Calculated properties

[PBE0-D3(BJ)/SMD//B3LYP-D4 with no outer waters] the aqueous conversion of [Cu(C3H6NO2)(H2O)4]⁺ (octahedral, doublet, ligand bound by 1 amine N and 1 carboxyl O) to [Cu(C3H6NO2)(H2O)3]⁺ (square pyramidal, doublet, ligand bound by 1 amine N and 1 carboxyl O), balanced by liquid water; ligand, in any protonation state: L-alaninate (remark: not checked against measurements): Gibbs energy change under standard-state conditions at 25 °C = -2.1 kJ mol⁻¹
[ωB97M-V/SMD//B3LYP-D4 with no outer waters] the aqueous conversion of [Ni(OH)(H2O)5]²⁺ (octahedral, quartet) to [Ni(OH)(H2O)5]²⁺ (octahedral, doublet) (remark: not checked against measurements; a ligand is largely a radical, so the oxidation state is only formal): Gibbs energy change under standard-state conditions at 25 °C = 18.7 kJ mol⁻¹
[LC-ωPBE-D3(BJ)/SMD//B3LYP-D4 with no outer waters] aqueous conversion of [Ca(C2H3O2)(H2O)6]⁺ (dodecahedral, singlet, ligand bound by 2 carboxyl O) to [Ca(C2H3O2)(H2O)5]⁺ (pentagonal bipyramidal, singlet, ligand bound by 2 carboxyl O), balanced by liquid water; ligand, in any protonation state: acetate (remark: not checked against measurements): Gibbs energy change under standard-state conditions at 25 °C = -8.8 kJ mol⁻¹
[ωB97M-V/SMD//B3LYP-D4 with 12 explicit outer waters and a learned potential's vibrations] aqueous conversion of [Ca(C6H4O2)(H2O)6] (capped trigonal prismatic, singlet, ligand bound by 1 phenolic O) to [Ca(C6H4O2)(H2O)6] (pentagonal bipyramidal, singlet, ligand bound by 1 phenolic O), ligand, in any protonation state: catecholate (remark: not checked against measurements; unsure by about 10 kJ/mol): Gibbs energy change under standard-state conditions at 25 °C = 12.0 kJ mol⁻¹
[ωB97M-V/SMD//B3LYP-D4 with no outer waters] aqueous conversion of [Zr(H3SiO4)2(OH)2(H2O)3] (pentagonal bipyramidal, singlet, ligand bound by 2 O, protonated at O ×6) to [Zr(H3SiO4)2(OH)2(H2O)] (trigonal bipyramidal, singlet, ligand bound by 2 O, protonated at O ×6), balanced by liquid water; ligand, in any protonation state: silicate (remark: not checked against measurements): Gibbs energy change under standard-state conditions at 25 °C = -3.4 kJ mol⁻¹
[ωB97M-V/SMD//B3LYP-D4 with no outer waters] the aqueous conversion of [Cu(H2O)6]²⁺ (octahedral, doublet) to [Cu(H2O)4]²⁺ (square planar, doublet), balanced by liquid water (remark: not checked against measurements): Gibbs energy change under standard-state conditions at 25 °C = 33.1 kJ mol⁻¹
[ωB97M-V/SMD//B3LYP-D4 with no outer waters] the aqueous conversion of [Hf(H3SiO4)(OH)(H2O)5]²⁺ (distorted pentagonal bipyramidal, singlet, ligand bound by 1 O, protonated at O ×3) to [Hf(H3SiO4)(OH)(H2O)6]²⁺ (dodecahedral, singlet, ligand bound by 1 O, protonated at O ×3), balanced by liquid water; ligand, in any protonation state: silicate (remark: not checked against measurements): Gibbs energy change under standard-state conditions at 25 °C = 7.7 kJ mol⁻¹
[ωB97M-V/SMD//B3LYP-D4 with no outer waters] reaction [Zr(NH3)(OH)4(H2O)] (distorted octahedral, S = 0) → [Zr(NH3)(OH)4] (trigonal bipyramidal, S = 0) in water, stoichiometry completed with H₂O(l) (remark: not checked against measurements): Gibbs energy change under standard-state conditions at 25 °C = 6.4 kJ mol⁻¹
[r²SCAN-D4/SMD//B3LYP-D4 with no outer waters] the aqueous conversion of [Ti(NH2O)(OH)3(H2O)] (roughly octahedral, singlet, ligand bound by 1 O on N and 1 amine N) to [Ti(NH2O)(OH)3] (trigonal bipyramidal, singlet, ligand bound by 1 O on N and 1 amine N), balanced by liquid water; ligand, in any protonation state: hydroxylamine (remark: not checked against measurements): Gibbs energy change under standard-state conditions at 25 °C = -5.8 kJ mol⁻¹
[r²SCAN-D4/SMD//B3LYP-D4 with no outer waters] aqueous conversion of [Ge(C3H4O3)(OH)2(H2O)] (trigonal bipyramidal, singlet, ligand bound by 1 alcohol O and 1 carboxyl O) to [Ge(C3H4O3)(OH)2] (tetrahedral, singlet, ligand bound by 1 alcohol O and 1 carboxyl O), balanced by liquid water; ligand, in any protonation state: L-lactate (remark: not checked against measurements): Gibbs energy change under standard-state conditions at 25 °C = 14.3 kJ mol⁻¹
[ωB97M-V/SMD//B3LYP-D4 with 12 explicit outer waters and a learned potential's vibrations] the aqueous conversion of [In(C6H15NO3)(H2O)3]³⁺ (capped trigonal prismatic, singlet, ligand bound by 3 alcohol OH and 1 amine N, protonated at coordinated alcohol O ×3) to [In(C6H15NO3)(H2O)5]³⁺ (octahedral, singlet, ligand bound by 1 alcohol O, protonated at alcohol O ×2 and amine N), balanced by liquid water; ligand, in any protonation state: triethanolamine (remark: not checked against measurements; unsure by about 10 kJ/mol): Gibbs energy change under standard-state conditions at 25 °C = 0.0 kJ mol⁻¹
[ωB97M-V/SMD//B3LYP-D4 with 12 explicit outer waters and a learned potential's vibrations] the aqueous conversion of [Zn(NH3)3(H2O)3]²⁺ (octahedral, singlet) to [Zn(NH3)3(H2O)2]²⁺ (trigonal bipyramidal, singlet), balanced by liquid water (remark: not checked against measurements; unsure by about 10 kJ/mol): Gibbs energy change under standard-state conditions at 25 °C = 7.0 kJ mol⁻¹